r2SCAN+rVV10 shifted to the HSE06 gap gives Cs$_2$TcBr$_2$Cl$_4$ (C2/m, monoclinic) a direct optical absorption onset E$_{onset}$ at 1 μm⁻¹ of 3.17 eV, a theoretical excess of the optical onset over the energy gap of 0.04 eV, a direct optical absorption onset E$_{onset}$ at 10 μm⁻¹ of 3.23 eV, a direct-transition absorption coefficient α(589 nm) of 0.00 per μm and an ideal PCE at 0.5 μm absorber thickness (direct transitions only) of 2.9 %.
r2SCAN+rVV10 predicts that RhAsS$_4$ (C2/m, monoclinic) has a Pugh ratio (K/G) of 1.48, a longitudinal sound velocity v$_L$ of 4.52 km/s, a shear-wave speed c$_s$ of 2.69 km/s, an average sound velocity of 2.98 km/s, a Debye characteristic temperature of 331 K and an amorphous limit of the lattice thermal conductivity of 0.77 W/m-K.
DFT (r2SCAN) gives GaAl$_5$ (Cmmm, orthorhombic) a bare plasma frequency ω$_{pl}$ of 11.27 eV, a √⟨v_F²⟩ of 14.5 ×10⁵ m/s, a ρ$_0$ × λ of 5.95 ×10⁻¹⁶ Ω m², a min. plasma freq. of 10.81 eV, a maximum plasma energy ħω_p of 11.57 eV and a product of bulk resistivity and mean free path (ρ$_{0λ}$) along the optimal axis of 5.66 ×10⁻¹⁶ Ω m².
r2SCAN+rVV10 predicts that HfZrN$_2$I$_2$ (Pmm2, orthorhombic) has a formation energy relative to the convex hull of 1 meV atom⁻¹, a crystal binding energy relative to isolated atoms of 5.87 eV atom⁻¹, a calculated density of 6.36 g/cm^3 and a ΔH$_f$ (incl. SOC) of -1.664 eV atom⁻¹.
DFT (r2SCAN) gives LaIrAs (P6$_3$/mmc, hexagonal) a ρλ figure of merit along the worst transport axis of 17.2 ×10⁻¹⁶ Ω m².
r2SCAN+rVV10 gives C$_{17}$H$_{12}$FN$_3$OS$_2$ (P-1, triclinic) a mean net atomic charge of C from Bader analysis of 0.19 e, a mean net atomic charge of H from Bader analysis of 0.08 e, a mean net atomic charge of O from Bader analysis of -1.22 e, a mean net atomic charge of N from Bader analysis of -0.92 e, a mean net atomic charge of S from Bader analysis of 0.21 e and a mean net atomic charge of F from Bader analysis of -0.69 e.
DFT (r2SCAN) gives CaLaPdGa (F-43m) a formation energy from the elements of -0.62 eV atom⁻¹.
r2SCAN with spin–orbit coupling predicts that LaOF (lanthanum oxyfluoride) (Pnma, orthorhombic) has a magnitude of the valence-band spin splitting of 0.00 meV, a valence-band spin-splitting constant of 0.00 eV Å, an energy separation of the spin-split conduction bands of 0.00 meV and a linear spin-splitting coefficient of the conduction band of 0.00 eV Å.
DFT (r2SCAN) gives Sr2Pd4ZnSb3 (P-4m2) a color coordinate L* of 78, a CIELAB a* of -2, a CIE b* of 16 and a C* value in CIELAB color space of 17.
DFT (r2SCAN) gives rhombohedral Lu$_6$UO$_{12}$ a ⟨V$_{Bader}$⟩(Lu) of 12.0 Å³, a ⟨V$_{Bader}$⟩(U) of 14.3 Å³ and a ⟨V$_{Bader}$⟩(O) of 14.0 Å³.
DFT (r2SCAN) predicts that Th$_7$Os$_3$ (P6$_3$mc, hexagonal) has an unscreened intraband plasma energy of 1.96 eV, an unscreened plasma energy (minimum over polarisation directions) of 1.90 eV, an energy of the lowest plasmon mode of 13.23 eV, a −Re(ε)/Im(ε) at a wavelength of 633 nm of 0.35, a solar-weighted absorptance of an optically thick sample of 33 % and a visible light transmission (VLT) through a 10 nm film of 18 %.
DFT (r2SCAN) gives Au4InBi (Cmcm) an optical absorption per unit volume of a small spherical particle in water between 400 and 700 nm of 14 μm²/μm³ and an optical absorption per unit volume of a small spherical particle in water between 700 and 1350 nm of 2.8 μm²/μm³.